Computed values

Crystal  Case  Functional  Remark  Result
amorphous InGaZnO4 with a low mass density of 5.53 g cm⁻³  O atom (bonded to 4 Zn; 3.17 Å from the defect) at an O vacancy holding two H (charge +2; as one H on metal and a hydroxyl; the missing O was bonded to 4 In; nearest metals In at 2.3 Å, In at 2.3 Å, In at 2.3 Å, In at 2.6 Å and Ga at 3.6 Å)  HSE06 on r2SCAN geometries  such values missed their lab check; a learned potential made the glass; the sign means little, as η is near 1  quadrupole coupling C_Q of ¹⁷O -2.32 MHz
amorphous In-Ga-Zn-O (In:Ga:Zn = 1:3:2)  O atom (bonded to 1 In, 1 Ga and 1 Zn at 1.83 to 2.05 Å), defect-free, melt-quenched sample 1  HSE06 on r2SCAN geometries  such values missed their lab check; a learned potential made the glass  quadrupole coupling C_Q of ¹⁷O 5.59 MHz
amorphous In-Ga-Zn-O (In:Ga:Zn = 2:2:1)  O atom (bonded to 3 Ga at 1.84 to 2.07 Å), defect-free, melt-quenched sample 7  r2SCAN meta-GGA  such values missed their lab check; a learned potential made the glass  quadrupole coupling C_Q of ¹⁷O 3.25 MHz; field-gradient asymmetry η 0.47
amorphous In-Ga-Zn oxide (In:Ga:Zn = 5:1:6)  O atom (bonded to 4 In at 2.09 to 2.45 Å), defect-free, quenched sample 3  r2SCAN with semicore states  such values missed their lab check; a learned potential made the glass  quadrupole coupling C_Q of ¹⁷O -2.49 MHz